Calculated properties

compound  space group  system  functional  remark  result
germanium dangling bond with two Ge neighbors and one O neighbor, near the interface between Ge(001) and GeO₂  -  0.9 Å into the Ge from interface 1, total charge 0, reaction: Ge-H + NH3 → Ge-NH2 + H2  HISS  one path at one site in one model; the bonds that change differ from those named; an end point may not be fully relaxed; may include a change elsewhere in the stack; more than one step, with one saddle converged; not checked against measurements  backward barrier 2.12 eV
reaction Ru(dmbd)(CO)₃* → Ru(CO)₃* + dmbd* on Ru(10-15) precovered with 5.9 CO per nm²  -  1.69 nm² cell, dmbd: 2,3-dimethylbutadiene  rev-vdW-DF2  this method missed its lab check on clean surfaces' barriers; any barrier to entering the layer is left out; no saddle was found on the path  apparent activation energy along the proposed path, relative to the reactant in the gas phase -3.25 eV
ZrAl₃  #139  D023 structure, in shear on (010) along [100], other stresses relaxed  PBEsol  -  Cauchy shear stress at 21% shear strain 16.5 GPa; Cauchy shear stress at 24.5% shear strain 17.2 GPa; Cauchy shear stress at 28% shear strain 17.1 GPa; Cauchy shear stress at 31.5% shear strain 15.6 GPa
amorphous In-Ga-Zn oxide (In:Ga:Zn = 5:1:6)  -  Zn atom (bonded to 3 O; to 4 O without the defect; 1.63 Å from the defect) at an O vacancy (charge 0; the missing O was bonded to 1 In, 1 Ga and 2 Zn; nearest metals Ga at 1.4 Å, Zn at 1.6 Å, Zn at 1.7 Å, In at 2.7 Å and Zn at 3.3 Å)  r²SCAN  not checked against measurements; a learned potential made the glass; with the core hole its sign may differ  initial-state Zn 1s core-level shift (CLS) from the mean Zn binding energy in the defect-free film 1.21 eV; defect-induced initial-state shift in the Zn 1s binding energy of the same atom 0.95 eV